Task: estimate the DFT (r2SCAN) result for IrGaGe2 (Cmcm, #63) (remark: metallic, and in good metals electrons carry most of the heat).
Answer: K/μ 2.14, longitudinal sound velocity vL 4.71 km/s, shear-wave speed cs 2.53 km/s, mean sound speed 2.82 km/s, θD 330 K and minimum lattice thermal conductivity κ_min 0.84 W/mK

Task: estimate the DFT (r2SCAN) result for ordered Sr0.25Ca0.75Pt (P4/mmm, #123) (remark: metallic, and in good metals electrons carry most of the heat).
Answer: K/μ 3.11, longitudinal sound velocity vL 3.34 km/s, shear-wave speed cs 1.58 km/s, mean sound speed 1.78 km/s, θD 190 K and minimum lattice thermal conductivity κ_min 0.46 W/mK

Task: estimate the DFT (r2SCAN) result for Ta3W (Cm) (remark: metallic, and in good metals electrons carry most of the heat).
Answer: K/μ 3.34, longitudinal sound velocity vL 4.28 km/s, shear-wave speed cs 1.98 km/s, mean sound speed 2.23 km/s, θD 256 K and minimum lattice thermal conductivity κ_min 0.68 W/mK

Task: estimate the DFT (r2SCAN) result for CaPdTe (P6_3mc, #186).
Answer: K/μ 2.64, longitudinal sound velocity vL 3.73 km/s, shear-wave speed cs 1.87 km/s, mean sound speed 2.10 km/s, θD 216 K and minimum lattice thermal conductivity κ_min 0.50 W/mK